DFT results

CCSD(T)//ωB97X-D3(BJ) gives the abstraction reaction SiBr4 + H → SiBr3 + HBr in the gas phase (remark: the same calculation in ωB97M-V missed its lab check on activation energies; its basis overbinds saddles with such heavy atoms, so the barrier is probably too low) an enthalpy barrier at 298 K with respect to the free reactants on the doublet potential energy surface of 44.6 kJ mol⁻¹.